Calculated properties

When the reaction O-H* + O-GeF3* → (O)2GeF2* + HF (later ligand exchange; following O-H* + GeF4 → O-GeF3* + HF; the grafted Ge is bonded to one O and one OH of the surface) on amorphous SiO2 with 4.1 OH/nm² (1.45 nm² cell) is calculated with transition-state theory on ωB97M-V//r2SCAN+rVV10 (remark: r2SCAN+rVV10 missed its lab check on barriers; one patch of a glass that a learned potential made), the log10 k (k in s⁻¹) at 100 °C is -0.2, the log10 k (k in s⁻¹) at 200 °C is 2.5, the log10 k (k in s⁻¹) at 300 °C is 4.2 and the log10 k (k in s⁻¹) at 400 °C is 5.4.
We ran transition-state theory on r2SCAN+rVV10 on the reaction N-H* + InEt3 → N-InEt2* + C2H6 (first ligand exchange) on β-Si3N4(0001) terminated with 6.0 NH2 and 6.0 NH groups per nm² (1.50 nm² cell) (remark: this method missed its lab check on barriers) and found that its log10 of the rate constant (s⁻¹) for reaction from the adsorbed state at 100 °C is -3.2, its log10 of the rate constant (s⁻¹) for reaction from the adsorbed state at 200 °C is 0.2, its log10 of the rate constant (s⁻¹) for reaction from the adsorbed state at 300 °C is 2.4 and its log10 of the rate constant (s⁻¹) for reaction from the adsorbed state at 400 °C is 4.0.
When the reaction OH* + NH3 → NH2* + H2O (surface group's replacement) on hydroxylated (010) surface of β-Ga2O3 with terminal and bridging OH densities of 5.8 and 5.8 nm⁻², respectively (1.37 nm² cell) is calculated with transition-state theory on RPBE//r2SCAN+rVV10 (remark: not checked against measurements; the barrier may be largely the molecule's release from another site), the log10 of the rate constant in s⁻¹ from the adsorbed state at 400 °C is 6.6.
When the reaction CH3* + H* → CH4(g) (recombinative desorption) at two bonded surface atoms (In-CH3 and As-H) on otherwise adsorbate-free GaAs(110) surface (1.35 nm² cell) is calculated with transition-state theory on rev-vdW-DF2//r2SCAN+rVV10 (remark: r2SCAN+rVV10 missed its lab check on barriers; a higher saddle may lie on the way), the log10 k (k in s⁻¹) at 400 °C is 2.2, the log10 k (k in s⁻¹) at 550 °C is 4.2 and the log10 k (k in s⁻¹) at 700 °C is 5.5.